Simulation summary

compound	case	method	remark	result
Br-substituted bixbyite Y2O3(111) (initially bare, 4.6 O nm⁻² replaced, 2 Br for each)	1.94 nm² surface cell	r2SCAN+rVV10	a rebuilt layer, which a real surface needn't reach	mean Bader charge before the modification (surface Y bonded to 3 Br of the added atoms) 2.19 e; mean Bader charge after the modification (surface Y bonded to 3 Br of the added atoms) 2.15 e; mean length of the intact back bonds to O before the modification (surface Y bonded to 3 Br of the added atoms) 2.258 Å; mean length of the intact back bonds to O after the modification (surface Y bonded to 3 Br of the added atoms) 2.243 Å
Ru(10-10) surface carrying 4.4 adsorbed sulfur atoms per nm², with no termination before adsorption	0.92 nm² surface cell	r2SCAN+rVV10	r2SCAN+rVV10's magnetism here may be an artefact	mean Bader charge before the modification (surface Ru bonded to 1 S of the added atoms) -0.04 e; mean Bader charge after the modification (surface Ru bonded to 1 S of the added atoms) 0.11 e; mean length of the intact back bonds to Ru before the modification (surface Ru bonded to 1 S of the added atoms) 2.635 Å; mean length of the intact back bonds to Ru after the modification (surface Ru bonded to 1 S of the added atoms) 2.645 Å
initially bare Ge(100), with buckled dimers (p(2×2)), after adsorbing 6.3 I per nm²	1.28 nm² cell	r2SCAN+rVV10	-	mean Bader charge before the modification (surface Ge bonded to 1 I of the added atoms) 0.07 e; mean Bader charge after the modification (surface Ge bonded to 1 I of the added atoms) 0.27 e; mean length of the intact back bonds to Ge before the modification (surface Ge bonded to 1 I of the added atoms) 2.500 Å; mean length of the intact back bonds to Ge after the modification (surface Ge bonded to 1 I of the added atoms) 2.474 Å
Si(111) terminated with 1 ML F (one per top Si atom) and carrying an extra 5.2 F/nm²	1.15 nm² surface cell	r2SCAN+rVV10	a rebuilt layer, which a real surface needn't reach	mean Bader charge before the modification (surface Si bonded to 1 F of the added atoms) 0.58 e; mean Bader charge after the modification (surface Si bonded to 1 F of the added atoms) 1.34 e; mean length of the intact back bonds to Si before the modification (surface Si bonded to 1 F of the added atoms) 2.346 Å; mean length of the intact back bonds to Si after the modification (surface Si bonded to 1 F of the added atoms) 2.365 Å